Computed values

When AgCo<sub>2</sub>Ir [P3m1, no. 156] is calculated with DFT-PBE, the free-carrier plasma energy in the c direction is 3.600 eV, the directionally averaged resistivity–mean free path product is 8.626 10⁻¹⁶ Ω m², the ρ<sub>0λ</sub> within the basal plane is 6.956 10⁻¹⁶ Ω m² and the ρ<sub>0</sub> × λ (∥ c) is 16.60 10⁻¹⁶ Ω m².
When CuCo [P6<sub>3</sub>/mmc, no. 194] is calculated with DFT-PBE, the free-carrier plasma energy in the c direction is 5.698 eV, the directionally averaged resistivity–mean free path product is 6.585 10⁻¹⁶ Ω m², the ρ<sub>0λ</sub> within the basal plane is 5.887 10⁻¹⁶ Ω m² and the ρ<sub>0</sub> × λ (∥ c) is 8.627 10⁻¹⁶ Ω m².